compound; symmetry; system; theory; result
orthorhombic ordered Cs0.5Rb0.5O; Imm2, no. 44; (100) surface plane, t_film = 10.5 Å; DFT (r2SCAN); "average nearest-neighbor distance 2.163 Å; distance between the top and bottom atomic planes of the slab 8.699 Å; separation of the closest pair of atoms 1.500 Å"
tetragonal HfCd; P4/nmm, no. 129; (110) surface plane, t_film = 6.4 Å; DFT-PBEsol; "average nearest-neighbor distance 2.991 Å; distance between the top and bottom atomic planes of the slab 4.250 Å; separation of the closest pair of atoms 2.967 Å"
rutile (TiO2); -; (001) surface plane, t_film = 8.8 Å; DFT (LDA); "average nearest-neighbor distance 1.792 Å; distance between the top and bottom atomic planes of the slab 7.476 Å; separation of the closest pair of atoms 1.761 Å"
orthorhombic Ta2VSi6; C222, no. 21; (001) surface plane, t_film = 6.5 Å; DFT-PBEsol; "average nearest-neighbor distance 2.533 Å; distance between the top and bottom atomic planes of the slab 4.363 Å; separation of the closest pair of atoms 2.526 Å"
KF; Fm-3m; (110) surface, 3.8 Å film; DFT-PBEsol; "average nearest-neighbor distance 2.458 Å; distance between the top and bottom atomic planes of the slab 1.685 Å; separation of the closest pair of atoms 2.458 Å"
AuGa; -; (001)-cut slab, thickness ~9 Å, La replacing the outermost Ga atoms; DFT-PBEsol; "average nearest-neighbor distance 2.655 Å; thickness between the outermost atoms 8.790 Å; distance from a substituent to the closest unsubstituted atom of the slab 3.056 Å"
trigonal TaGeSi; P3212, no. 153; (0001) surface plane, t_film = 4.4 Å; DFT-PBEsol; "average nearest-neighbor distance 2.547 Å; distance between the top and bottom atomic planes of the slab 2.790 Å; separation of the closest pair of atoms 2.493 Å"
VTaC2; -; (11-20) film, about 9 Å thick ({110} on the underlying cubic axes), with Hf for the outermost V; DFT-PBE; "average nearest-neighbor distance 2.126 Å; thickness between the outermost atoms 7.841 Å; distance from a substituent to the closest unsubstituted atom of the slab 2.188 Å"
W2Se3Te; C2/m; sheet, 2 layers; r2SCAN+D3(BJ); "average nearest-neighbor distance 2.562 Å; thickness between the outermost atoms 10.36 Å; average spacing between neighboring layers 6.952 Å"
monoclinic CaSc2ZrO6; P21/c, no. 14; (010) surface plane, t_film = 5.1 Å; DFT-PBEsol; "average nearest-neighbor distance 1.982 Å; distance between the top and bottom atomic planes of the slab 4.252 Å; separation of the closest pair of atoms 1.934 Å"
tetragonal Pb2SnSe2Te; I4/mmm, no. 139; (110) surface plane, t_film = 9.2 Å; DFT (LDA); "average nearest-neighbor distance 2.946 Å; distance between the top and bottom atomic planes of the slab 6.090 Å; separation of the closest pair of atoms 2.892 Å"
trigonal ordered Al0.5Ga0.5N; P3m1, no. 156; (11-20) surface plane, t_film = 4.8 Å; DFT-PBE; "average nearest-neighbor distance 1.857 Å; distance between the top and bottom atomic planes of the slab 3.317 Å; separation of the closest pair of atoms 1.792 Å"